Task: estimate the rev-vdW-DF2 result for SiClN(C(CH3)(NCH(CH3)2))(CH(CH3)2) adsorbed on Ni/Si-terminated NiSi(010) (axes b < a < c).
Answer: N-Si bond length of the adsorbed species 1.76 Å and Si-Cl bond length of the adsorbed species 2.13 Å